Calculated properties

CrOF3 (space group P41)
functional: a search for hops corrected in HSE06 (with a learned potential, which alone relaxed some or all structures)
E_m(V_F) along the lowest-barrier path (HSE06): 0.475 eV

Ag2Ti4O9 (space group C2/m)
functional: DFT-r2SCAN
crystal density: 4.92 g/cm3
energy above the lowest-energy combination of other phases: 20 meV/atom
cohesive energy: 6.01 eV atom⁻¹

Th3Co2Si3 (space group Cmcm)
functional: DFT-r2SCAN
elongation ratio of the Wulff shape: 1.07
flatness of the Wulff polyhedron: 1.166
largest {hkl} Wulff area fraction: 24 %
⟨γ⟩_Wulff: 1.36 J m-2
formation energy ΔE_f for a 5 nm crystallite: -0.435 eV atom⁻¹
Wulff crystal sphericity: 0.93

Ti2IrGa3 (space group P63/mmc)
functional: DFT-r2SCAN
crystal density: 9.04 g/cm3
energy above the lowest-energy combination of other phases: 77 meV/atom
cohesive energy: 4.77 eV atom⁻¹
Fermi-level density of states: 0.43 per eV per atom

Ni5GaAs2 (space group Immm)
functional: DFT-r2SCAN
elongation ratio of the Wulff shape: 1.03
flatness of the Wulff polyhedron: 1.009
largest {hkl} Wulff area fraction: 20 %
⟨γ⟩_Wulff: 1.32 J m-2
formation energy ΔE_f for a 5 nm crystallite: -0.142 eV atom⁻¹
Wulff crystal sphericity: 0.96

Pd3Au13 (space group Amm2), (111) surface, slab: large
functional: RPBE
hydrogen adsorption energy calculated with the RPBE functional: -0.20 eV
ΔE_OOH* (RPBE): 4.288 eV
RPBE adsorption energy of H relative to that of OOH: -4.49 eV

Ir3Sn4 (space group Pnma)
functional: DFT-r2SCAN
incompressibility: 141 GPa

Ni2PtSi4 (space group C2/m), (201) surface, nonmagnetic calculation
functional: DFT-r2SCAN
workfunction: 4.93 eV